Relaxed structures from a DFT study of these cases:
- C on O's site with added H near the interface of amorphous HfO2 on amorphous InGa3Zn2O8
- C on O's site near the interface of amorphous HfO2 on amorphous InGa3Zn2O8

They can include metastable forms and reference structures, such as a clean host or a free molecule. Learned potentials proposed many of the starting structures, and made any amorphous part.

A periodic cell (CGa30Hf40In10O159Zn20, charge +4), relaxed in r2SCAN:
260
Lattice="11 0 0 0 11 0 0 0 25.96" pbc="T T T"
Ga 0.865 4.926 0.173
O 0.607 1.446 0.511
Ga 1.825 9.39 0.574
O 4.399 10.957 0.659
O 4.534 5.746 0.783
O 0.559 8.074 0.836
Zn 4.828 1.87 0.927
O 3.456 8.472 0.94
In 9.68 2.439 1.044
O 10.265 5.867 0.979
O 7.698 9.974 1.337
Zn 7.273 0.844 1.749
O 1.832 5.604 1.655
O 7.226 5.853 1.709
Zn 7.124 7.963 1.762
In 9.793 9.856 1.862
Zn 5.71 4.58 2.035
O 1.017 10.374 1.975
O 3.194 1.979 2.081
Ga 4.54 9.783 2.119
Ga 1.413 1.328 2.209
O 6.201 2.635 2.171
Zn 2.672 3.855 2.273
Ga 0.494 6.831 2.3
O 9.098 7.851 2.335
O 9.379 0.88 2.504
Ga 8.946 5.535 2.51
In 3.481 6.8 2.46
O 8.928 3.664 2.565
O 0.833 3.151 2.672
O 5.29 8.09 2.842
O 5.798 0.078 3.035
O 4.094 4.751 3.334
O 1.71 7.865 3.258
O 3.364 10.224 3.486
Zn 4.124 1.103 3.64
Zn 7.532 2.878 3.629
O 10.611 5.82 3.595
Ga 1.54 9.699 3.739
O 1.165 0.753 4.093
Ga 0.306 4.184 4.114
O 8.174 6.026 4.234
O 10.3 9.66 4.16
In 10.076 0.874 4.533
In 9.036 7.924 4.465
Ga 6.733 10.636 4.527
Ga 5.521 7.822 4.692
O 7.115 8.881 4.745
O 3.671 6.858 4.756
O 7.999 0.992 4.942
Ga 3.535 4.974 5.115
O 3.68 2.145 5.159
O 10.274 3.067 5.19
O 6.701 3.533 5.205
O 1.698 4.735 5.293
Ga 7.348 5.172 5.586
O 1.676 9.354 5.631
O 6.043 6.436 5.781
Ga 2.762 7.948 5.928
In 1.996 1.225 5.96
O 5.857 0.206 6.065
Zn 5.101 2.874 6.184
O 4.553 8.65 6.309
Zn 10.896 9.347 6.4
O 9.62 7.897 6.493
O 10.838 0.354 6.583
Ga 7.463 1.152 6.747
O 4.091 4.511 6.87
Ga 10.466 3.228 7.006
Ga 4.71 10.29 7.149
Zn 1.514 5.175 7.219
O 1.217 2.643 7.277
O 8.186 5.181 7.285
O 3.057 0.083 7.404
O 2.07 7.056 7.382
Zn 5.462 7.169 7.391
O 9.049 2.194 7.636
O 6.288 2.277 7.635
O 8.289 10.683 7.654
Ga 8.851 6.853 7.757
O 10.797 4.732 8.086
Ga 9.917 0.436 8.232
O 7.198 7.635 8.41
In 7.686 3.566 8.672
Ga 7.441 9.461 8.724
O 0.206 9.758 8.651
Ga 2.038 10.239 8.721
O 5.721 10.171 8.736
Ga 4.239 4.567 8.8
O 4.505 6.599 8.895
Zn 1.86 2.419 8.998
O 3.828 2.753 9.238
Ga 2.689 7.173 9.153
O 3.342 9.021 9.176
Zn 5.435 1.514 9.28
O 2.462 5.232 9.439
O 9.829 6.976 9.351
O 6.059 4.622 9.576
Ga 10.299 5.249 9.833
O 1.948 0.568 9.967
Ga 10.634 8.57 10.046
O 9.832 0.877 10.054
O 8.717 9.354 10.112
O 7.098 2.075 10.157
In 6.2 6.615 10.229
O 8.997 4.031 10.351
O 1.343 7.724 10.376
Ga 4.554 9.752 10.443
O 1.114 2.932 10.716
O 4.785 0.509 10.822
Ga 8.252 0.976 11.037
Zn 0.433 0.334 11.085
Ga 1.893 4.598 11.139
O 6.054 8.675 11.061
In 3.274 1.824 11.269
O 0.175 5.287 11.476
Zn 7.332 3.594 11.566
O 7.951 6.347 11.637
Ga 7.797 9.062 11.717
O 3.454 3.861 11.79
O 4.796 6.492 11.761
O 0.123 9.378 11.862
O 3.486 9.155 12.015
In 10.28 3.074 12.053
Ga 1.774 8.251 12.172
C 8.473 7.277 12.305
O 7.534 10.756 12.275
O 8.35 2.12 12.518
Ga 4.629 4.93 12.605
O 10.982 1.168 12.754
Zn 5.073 8.088 12.773
O 2.062 6.503 12.896
O 2.805 0.909 13.042
O 6.238 4.151 12.953
O 9.422 7.089 13.147
O 1.205 3.666 13.362
Zn 10.462 10.343 13.495
O 9.702 4.236 13.734
Zn 3.326 10.168 13.731
Hf 0.356 5.449 13.75
Hf 7.345 0.894 14.131
Hf 1.45 1.845 14.173
O 1.946 8.646 14.196
O 4.338 5.271 14.443
O 8.926 10.717 14.642
O 5.636 2.098 14.708
O 4.912 8.098 14.653
Hf 3.143 6.956 14.77
Zn 8.581 6.697 14.946
Hf 5.862 4.086 15.043
O 0.589 10.956 15.105
O 6.098 10.667 15.229
O 1.694 5.61 15.331
O 8.329 2.147 15.39
O 7.49 5.147 15.459
O 10.246 5.868 15.536
O 0.015 2.386 15.575
O 2.851 2.363 15.557
O 3.338 10.533 15.609
Hf 9.38 3.916 15.814
O 7.957 8.059 16.029
Hf 9.857 0.831 16.108
Hf 4.564 1.036 16.13
Hf 1.497 9.496 16.246
Hf 6.153 8.927 16.413
O 2.683 7.685 16.624
O 10.984 8.079 16.694
O 5.541 3.981 17.014
O 0.055 4.132 17.136
Hf 0.763 6.217 17.101
Hf 1.861 3.049 17.227
O 5.495 7.172 17.364
O 10.264 10.391 17.478
O 5.928 1.212 17.599
O 8.511 4.334 17.606
Hf 9.159 8.542 17.732
Hf 6.869 5.632 17.829
O 7.528 9.782 17.806
O 9.498 1.857 17.871
O 3.528 1.953 17.927
O 2.217 10.082 17.945
O 2.271 4.879 18.036
O 5.002 9.684 17.979
O 1.047 1.745 18.489
Hf 3.689 8.115 18.471
O 8.255 6.909 18.612
Hf 5.311 2.868 18.817
Hf 10.049 3.681 18.933
O 10.775 5.804 18.899
O 1.675 7.539 19
Hf 6.432 10.966 19.224
Hf 10.112 0.453 19.253
Hf 2.699 0.526 19.357
O 6.101 4.808 19.428
O 10.152 8.484 19.525
O 3.891 6.513 19.684
O 6.949 2.121 19.784
O 4.653 0.962 20
Hf 1.798 5.656 19.956
O 3.277 9.451 20.12
O 8.393 10.81 20.083
O 8.818 4.581 20.212
O 0.801 10.823 20.195
O 0.742 3.92 20.304
O 4.223 3.478 20.439
Hf 9.485 6.545 20.441
O 9.89 2.115 20.46
Hf 0.982 8.808 20.539
O 6.161 9.789 20.943
O 2.363 1.663 21.134
Hf 4.76 5.361 21.206
Hf 7.625 3.287 21.298
O 0.424 6.824 21.277
O 8.061 7.712 21.295
Hf 0.564 2.339 21.589
O 2.681 5.638 21.759
Hf 8.116 9.658 21.807
Hf 4.388 9.079 21.889
O 10.284 9.498 21.932
Hf 4.221 2.046 22.013
O 6.652 4.927 21.994
O 5.315 7.213 22.046
O 2.295 8.477 22.171
O 9.166 5.73 22.432
O 4.221 0 22.533
O 6.244 2.177 22.492
O 8.732 2.859 22.933
O 4.245 4.003 22.905
Hf 7.264 6.703 22.943
Hf 1.65 6.806 23.103
O 0.525 3.522 23.179
O 0.433 0.98 23.28
O 7.248 8.722 23.495
O 8.675 10.804 23.487
Hf 10.654 10.188 23.744
Hf 9.664 4.438 23.893
O 0.347 8.252 23.996
O 4.278 8.952 24.042
O 3.186 1.772 24.054
Hf 7.134 2.206 24.389
O 3.116 6.368 24.432
O 0.32 5.842 24.526
O 5.804 5.966 24.488
Hf 3.945 10.899 24.571
O 6.089 0.341 24.653
Hf 1.288 2.199 24.732
O 8.526 6.529 24.709
Hf 4.161 4.493 24.788
O 1.932 10.405 25.024
O 8.075 3.908 25.102
Hf 7.502 9.984 25.16
O 5.464 3.027 25.396
Hf 10.192 7.41 25.418
Hf 4.652 7.479 25.369
O 9.602 9.446 25.514
O 10.694 3.543 25.554
O 2.36 3.842 25.587
Zn 7.226 5.481 25.804
O 8.196 1.265 25.906
O 6.329 8.381 25.95

A periodic cell (CGa30Hf40In10O159Zn20, charge +4), relaxed in r2SCAN:
260
Lattice="11 0 0 0 11 0 0 0 25.96" pbc="T T T"
O 6.322 8.415 0.013
Ga 0.858 4.956 0.189
O 0.568 1.438 0.499
Ga 1.819 9.401 0.598
O 4.399 10.968 0.666
O 4.523 5.77 0.776
O 0.583 8.063 0.836
Zn 4.811 1.885 0.936
In 9.643 2.468 1.047
O 10.257 5.896 0.981
O 3.454 8.494 0.953
O 7.695 9.994 1.369
O 1.822 5.628 1.674
O 7.213 5.888 1.726
Zn 7.258 0.867 1.78
Zn 7.122 7.993 1.789
In 9.781 9.89 1.901
O 0.994 10.386 1.992
O 3.163 1.987 2.069
Zn 5.71 4.599 2.06
Ga 4.538 9.809 2.14
Ga 1.378 1.345 2.203
O 6.199 2.65 2.159
Zn 2.65 3.865 2.259
Ga 0.484 6.861 2.321
O 9.106 7.879 2.365
O 9.357 0.92 2.527
Ga 8.929 5.578 2.537
In 3.474 6.821 2.463
O 0.797 3.164 2.643
O 8.918 3.705 2.573
O 5.29 8.121 2.849
O 5.784 0.111 3.064
O 4.086 4.758 3.295
O 1.697 7.899 3.282
O 3.347 10.259 3.49
Zn 4.096 1.134 3.644
Zn 7.523 2.916 3.634
O 10.591 5.845 3.597
Ga 1.526 9.739 3.769
O 1.148 0.794 4.102
Ga 0.274 4.198 4.087
O 10.272 9.715 4.193
O 8.162 6.074 4.26
In 9.024 7.968 4.501
In 10.059 0.916 4.566
Ga 6.726 10.694 4.564
O 3.681 6.857 4.723
Ga 5.521 7.853 4.699
O 7.108 8.934 4.758
O 7.984 1.063 4.978
O 3.653 2.236 5.124
O 6.609 3.646 5.116
Ga 3.519 4.975 5.069
O 10.239 3.115 5.197
O 1.685 4.75 5.219
Ga 7.335 5.214 5.619
O 1.653 9.362 5.646
O 6.059 6.506 5.829
Ga 2.728 7.934 5.878
In 1.969 1.347 5.961
O 5.851 0.258 6.098
Zn 5.08 2.945 6.156
O 4.508 8.687 6.249
Zn 10.887 9.406 6.446
O 9.626 7.929 6.521
O 10.87 0.437 6.621
Ga 7.463 1.215 6.799
O 3.999 4.567 6.857
Ga 10.398 3.335 7.014
Ga 4.671 10.31 7.113
Zn 1.565 5.107 7.181
O 1.202 2.805 7.253
O 8.224 5.151 7.29
O 2.058 7.017 7.326
O 3.049 0.17 7.361
Zn 5.472 7.299 7.409
O 6.279 2.402 7.57
O 9.058 2.25 7.69
O 8.318 10.737 7.668
Ga 8.896 6.822 7.759
O 10.801 4.8 8.125
Ga 9.928 0.521 8.283
O 7.254 7.636 8.417
O 0.18 9.803 8.639
Ga 7.484 9.478 8.705
O 5.713 10.01 8.655
Ga 2.006 10.343 8.67
In 7.671 3.58 8.832
Ga 4.239 4.665 8.773
O 4.508 6.718 8.903
Zn 1.788 2.572 8.996
Ga 2.665 7.229 9.08
O 3.269 9.084 9.093
Zn 5.398 1.577 9.159
O 3.802 2.846 9.181
O 9.794 6.992 9.397
O 6.022 4.698 9.504
O 2.503 5.313 9.486
O 1.877 0.689 9.894
O 7.134 1.868 9.915
Ga 10.299 5.267 9.88
Ga 10.611 8.599 10.022
O 9.902 0.949 10.132
O 8.72 9.402 10.132
In 6.262 6.652 10.184
O 1.321 7.736 10.318
Ga 4.577 9.737 10.32
O 8.966 4.118 10.473
O 4.703 0.51 10.601
O 1.198 3.071 10.765
Ga 8.236 1.069 11.022
Zn 0.49 0.294 11.127
In 3.306 1.926 11.128
O 6.077 8.69 11.053
Ga 1.977 4.801 11.228
O 0.171 5.336 11.507
Ga 7.783 9.156 11.738
O 4.994 6.417 11.791
O 0.132 9.39 11.816
O 3.468 3.901 11.873
O 8.005 6.442 11.871
O 3.511 9.129 11.909
In 10.483 2.92 12.083
Ga 1.784 8.238 12.087
Zn 7.949 4.168 12.335
O 7.447 10.856 12.251
C 8.543 7.427 12.45
O 8.502 2.127 12.516
Ga 4.83 4.832 12.58
Zn 5.072 8.075 12.717
O 2.051 6.451 12.771
O 0.285 1.099 12.9
O 3.121 1.066 12.957
O 6.259 3.89 13.168
O 9.574 7.301 13.211
Zn 10.437 10.37 13.447
O 1.065 3.662 13.486
Zn 3.278 10.24 13.544
O 9.511 4.324 13.577
Hf 0.224 5.472 13.68
Hf 7.38 0.992 14.089
O 2.045 8.637 14.068
Hf 1.895 1.962 14.241
O 4.253 5.286 14.339
O 4.885 8.047 14.602
O 8.833 10.766 14.594
Hf 3.085 6.899 14.674
O 5.711 1.944 14.981
O 6.128 10.54 15.148
O 1.561 5.691 15.221
Zn 9.619 7.849 15.183
O 0.162 10.354 15.208
O 2.899 0.004 15.326
O 8.568 2.216 15.307
Hf 5.389 3.894 15.251
O 3.155 2.902 15.509
O 10.094 5.931 15.465
Hf 8.956 4.198 15.748
O 7.09 4.985 15.652
O 0.687 1.816 15.856
Hf 9.924 0.804 16.094
O 8.007 8.119 16.105
Hf 6.068 8.752 16.225
Hf 1.606 9.458 16.171
Hf 4.684 0.625 16.277
O 2.631 7.615 16.568
O 10.918 8.07 16.677
O 10.94 4.048 16.913
Hf 0.649 6.14 17.033
Hf 1.855 2.981 17.204
O 5.298 3.983 17.228
O 4.545 9.709 17.178
O 5.432 7.155 17.416
O 9.794 10.401 17.567
O 8.439 4.33 17.673
O 5.947 1.107 17.753
O 3.473 1.783 17.878
O 9.573 1.873 17.856
Hf 6.75 5.55 17.869
O 2.023 10.173 17.913
O 2.128 4.86 17.978
Hf 8.828 8.597 17.966
O 7.071 9.556 18.094
Hf 3.649 8.047 18.416
O 1.028 1.833 18.68
O 8.107 6.831 18.717
O 10.723 5.768 18.844
Hf 5.239 2.801 18.913
Hf 10.077 3.66 18.864
O 1.672 7.566 19.024
Hf 10.162 0.508 19.253
Hf 2.666 0.513 19.381
Hf 6.52 0.061 19.458
O 6.108 4.699 19.542
O 3.859 6.412 19.611
O 10.066 8.393 19.579
O 6.964 2.112 19.852
Hf 1.778 5.659 19.931
O 3.592 9.454 19.937
O 4.642 0.985 20.068
O 8.465 10.784 20.134
O 8.841 4.514 20.203
O 0.809 10.745 20.194
O 0.709 3.965 20.338
O 9.868 2.114 20.487
O 4.109 3.47 20.46
Hf 9.431 6.462 20.456
Hf 0.829 8.753 20.559
O 6.223 9.865 21.11
O 2.327 1.629 21.176
Hf 4.732 5.348 21.217
Hf 7.618 3.333 21.331
O 0.378 6.771 21.289
O 8.076 7.701 21.346
Hf 0.547 2.382 21.592
O 2.668 5.661 21.742
Hf 4.397 9.084 21.868
Hf 8.172 9.641 21.899
O 5.306 7.224 22.013
O 2.307 8.475 22.041
O 10.312 9.477 21.993
Hf 4.171 2.052 22.067
O 6.613 4.934 22.051
O 9.111 5.671 22.43
O 6.201 2.194 22.509
O 4.162 10.995 22.541
O 4.21 4.026 22.925
O 8.691 2.871 22.982
Hf 7.257 6.696 22.97
Hf 1.666 6.823 23.096
O 0.498 3.539 23.203
O 0.432 1.003 23.297
O 8.716 10.81 23.537
O 7.301 8.707 23.561
Hf 10.705 10.208 23.807
Hf 9.641 4.448 23.939
O 0.399 8.268 24.015
O 4.264 8.946 24.033
O 3.175 1.775 24.082
Hf 7.105 2.213 24.404
O 3.119 6.39 24.424
O 0.328 5.854 24.518
O 5.81 5.993 24.507
O 6.079 0.334 24.64
Hf 3.935 10.891 24.578
Hf 1.271 2.227 24.745
O 8.556 6.484 24.712
Hf 4.15 4.521 24.813
O 1.91 10.401 25.032
O 8.076 3.886 25.178
Hf 7.515 10.015 25.201
O 5.444 3.041 25.4
Hf 10.209 7.419 25.424
Hf 4.657 7.503 25.389
O 10.696 3.566 25.583
O 2.354 3.866 25.607
O 9.626 9.451 25.55
Zn 7.228 5.485 25.828
O 8.169 1.249 25.915

A periodic cell (CGa30Hf40In10O159Zn20, charge +4), relaxed in r2SCAN:
260
Lattice="11 0 0 0 11 0 0 0 25.96" pbc="T T T"
O 6.374 8.412 0.016
Ga 0.917 4.93 0.192
O 0.635 1.411 0.429
Ga 1.89 9.387 0.561
O 4.438 10.947 0.631
O 4.603 5.751 0.747
O 0.602 8.097 0.843
Zn 4.911 1.849 0.931
O 3.516 8.468 0.913
In 9.721 2.461 1.016
O 10.342 5.879 0.957
O 7.784 9.965 1.358
O 1.911 5.631 1.64
O 7.275 5.877 1.738
Zn 7.368 0.852 1.768
Zn 7.193 7.979 1.789
In 9.87 9.839 1.865
O 1.096 10.394 1.938
O 3.248 1.972 2.022
Zn 5.807 4.569 2.05
Ga 1.462 1.337 2.135
O 6.297 2.63 2.146
Ga 4.622 9.777 2.089
Zn 2.765 3.856 2.195
Ga 0.572 6.85 2.299
In 3.56 6.817 2.436
O 9.156 7.811 2.357
O 9.443 0.897 2.455
O 0.887 3.171 2.506
O 9.003 3.721 2.515
Ga 9.005 5.598 2.538
O 5.375 8.109 2.823
O 5.862 0.079 2.982
O 4.189 4.759 3.245
O 1.786 7.892 3.231
O 3.437 10.209 3.447
Zn 4.154 1.066 3.594
Zn 7.657 2.911 3.605
O 10.687 5.826 3.567
Ga 1.603 9.729 3.709
O 1.223 0.786 4.033
Ga 0.392 4.172 3.983
O 10.352 9.685 4.072
O 8.28 6.047 4.3
In 10.136 0.843 4.492
In 9.133 7.95 4.512
Ga 6.822 10.669 4.473
O 3.768 6.882 4.683
Ga 5.598 7.865 4.684
O 7.208 8.921 4.725
O 8.056 1.068 4.867
O 3.693 2.178 5.041
O 10.367 3.01 5.014
Ga 3.618 4.992 5.002
O 6.767 3.616 5.118
O 1.804 4.695 5.129
Ga 7.377 5.237 5.637
O 1.745 9.386 5.569
O 6.092 6.512 5.814
Ga 2.883 8.016 5.839
O 5.89 0.305 5.941
In 1.997 1.363 5.897
Zn 5.166 2.866 5.995
O 4.648 8.73 6.245
O 9.792 7.871 6.501
Zn 0.063 9.323 6.532
O 10.927 0.369 6.579
Ga 7.455 1.3 6.66
O 4.154 4.481 6.707
Ga 10.459 3.424 6.791
Ga 4.763 10.396 7.033
Zn 1.694 5.187 7.09
O 1.181 2.78 7.219
O 3.109 0.174 7.289
O 2.222 7.125 7.295
O 10.775 5.103 7.416
O 8.115 5.264 7.381
Zn 5.856 7.383 7.446
O 6.256 2.377 7.521
O 9.073 2.42 7.533
O 8.325 10.841 7.532
Ga 9.529 6.476 7.651
Ga 9.893 0.743 8.078
O 0.559 9.482 8.513
Ga 4.269 4.259 8.574
O 7.411 7.824 8.602
Ga 2.179 10.369 8.649
In 7.575 3.666 8.717
Ga 7.464 9.653 8.665
O 5.683 10.31 8.667
Zn 1.848 2.341 8.889
O 2.662 5.134 9.006
O 4.823 6.998 8.969
Ga 3.049 7.147 8.952
O 3.845 2.531 9.14
Zn 5.489 1.376 9.275
O 3.279 9.083 9.315
O 5.861 4.612 9.363
O 10.076 7.034 9.399
O 7.212 1.983 9.843
Ga 0.442 8.183 9.787
O 1.937 0.624 9.945
O 10.144 1.051 9.865
In 6.443 6.49 10.151
O 8.34 10.184 10.21
O 1.861 7.054 10.444
Ga 4.523 9.748 10.524
O 1.367 3.167 10.559
O 8.158 5.219 10.684
Ga 8.421 1.103 10.804
Ga 1.948 4.985 10.799
O 4.742 0.501 10.951
Ga 9.655 6.195 11.005
Zn 0.446 10.974 10.992
In 3.265 1.993 11.244
O 6.019 8.711 11.226
O 0.512 9.045 11.441
O 3.487 4.134 11.606
O 0.129 5.221 11.604
Ga 7.484 9.627 11.693
In 10.797 2.839 11.825
O 8.854 2.505 11.913
O 5.665 6.233 12.062
O 3.579 9.02 12.132
Ga 1.915 8.096 12.286
O 7.44 0.286 12.419
Zn 7.923 4.106 12.431
C 9.528 7.642 12.497
Ga 4.85 4.714 12.62
O 10.957 0.779 12.679
O 8.817 8.711 12.717
Zn 5.173 7.892 12.851
O 2.65 1.083 12.983
O 2.133 6.366 12.999
O 6.214 3.515 13.138
O 1.024 3.384 13.455
O 10.305 7.329 13.451
Zn 3.224 10.306 13.554
Zn 9.783 10.65 13.611
O 9.411 4.564 13.667
Hf 0.412 5.238 13.796
Hf 6.782 1.022 14.233
O 1.971 8.57 14.236
Hf 1.278 1.532 14.427
O 4.39 5.148 14.422
O 4.9 7.939 14.729
Hf 3.133 6.808 14.82
O 8.348 10.867 14.872
O 5.098 1.956 15.049
O 5.735 10.547 15.134
Hf 5.78 3.904 15.246
O 10.392 2.319 15.264
Zn 9.453 7.455 15.26
O 0.101 10.848 15.257
O 2.736 10.888 15.344
O 7.735 2.425 15.362
O 1.71 5.495 15.393
O 7.272 5.161 15.648
O 10.286 5.773 15.618
Hf 9.124 4.034 15.723
O 2.32 2.494 15.778
O 7.962 8.114 16.106
Hf 9.437 0.89 16.213
Hf 1.375 9.467 16.177
Hf 6.037 8.789 16.311
Hf 4.363 0.653 16.435
O 2.521 7.635 16.641
O 10.8 8.083 16.688
O 0.071 3.977 17.124
Hf 0.74 6.176 17.128
O 5.363 3.987 17.178
O 4.552 9.726 17.36
Hf 1.877 3.114 17.546
O 5.411 7.198 17.455
O 8.499 4.369 17.64
O 9.907 10.425 17.593
O 5.916 1.115 17.712
Hf 6.824 5.607 17.823
Hf 8.915 8.611 17.942
O 2.047 10.154 17.878
O 3.484 1.827 18.037
O 9.34 1.892 17.962
O 7.171 9.644 18.023
O 2.277 5.034 18.078
Hf 3.596 8.1 18.434
O 0.929 1.685 18.628
O 8.152 6.879 18.704
Hf 5.306 2.838 18.896
Hf 10.012 3.673 18.905
O 10.742 5.79 18.89
O 1.632 7.594 19.059
Hf 10.194 0.508 19.281
Hf 6.542 0.085 19.428
Hf 2.695 0.435 19.459
O 6.103 4.772 19.483
O 10.085 8.434 19.602
O 3.861 6.538 19.723
O 7 2.14 19.834
Hf 1.796 5.705 20.009
O 3.479 9.493 20
O 4.702 0.972 20.088
O 0.823 3.896 20.203
O 8.818 4.566 20.224
O 8.476 10.818 20.163
O 0.825 10.753 20.27
O 9.879 2.149 20.523
O 4.173 3.476 20.454
Hf 9.452 6.498 20.469
Hf 0.856 8.763 20.624
O 6.23 9.822 21.046
O 2.379 1.639 21.149
Hf 4.785 5.356 21.207
O 0.402 6.77 21.328
O 8.084 7.706 21.343
Hf 7.672 3.303 21.36
Hf 0.592 2.383 21.578
O 2.697 5.616 21.792
Hf 4.43 9.058 21.88
Hf 8.18 9.645 21.892
O 6.667 4.923 22.027
O 10.322 9.45 22.013
Hf 4.239 2.047 22.051
O 5.354 7.207 22.054
O 2.345 8.45 22.078
O 9.158 5.686 22.439
O 6.266 2.17 22.503
O 4.211 10.981 22.521
O 4.29 4.015 22.918
O 8.746 2.867 23.003
Hf 7.296 6.687 22.976
Hf 1.714 6.802 23.136
O 0.548 3.559 23.152
O 0.475 1.001 23.261
O 8.749 10.813 23.525
O 7.332 8.704 23.559
Hf 10.742 10.206 23.809
Hf 9.683 4.459 23.947
O 3.231 1.77 24.047
O 0.445 8.263 24.021
O 4.322 8.94 24.019
Hf 7.166 2.197 24.411
O 3.179 6.377 24.435
O 0.376 5.843 24.518
O 5.88 5.972 24.497
O 6.128 0.328 24.632
Hf 3.981 10.886 24.558
Hf 1.328 2.228 24.703
O 8.602 6.475 24.72
Hf 4.218 4.504 24.81
O 1.964 10.376 24.985
O 8.133 3.878 25.19
Hf 7.564 10.009 25.199
O 5.506 3.023 25.393
Hf 10.257 7.407 25.422
Hf 4.726 7.488 25.37
O 10.761 3.55 25.541
O 9.67 9.442 25.524
O 2.414 3.852 25.586
Zn 7.281 5.472 25.843
O 8.235 1.226 25.891
